formula, symmetry, functional, result
Sr8As5H, I-4, DFT-HSE06, calculated minimum direct band gap 2.22 eV; calculated band gap including spin-orbit coupling 1.93 eV
tetragonal Sc5RhIr4, "P4/mmm, No. 123", DFT-r2SCAN, "real dielectric function ε1(633 nm) -9.3; optical dielectric constant (imaginary part, 633 nm) 12"
triclinic Fe3Ga2Si3, "P-1, No. 2", DFT-r2SCAN, largest local spin moment inside an integration sphere 0.43 μB
monoclinic Y2TiIr2, "C2/c, No. 15", DFT-r2SCAN, DOS at the Fermi level 0.88 per eV per atom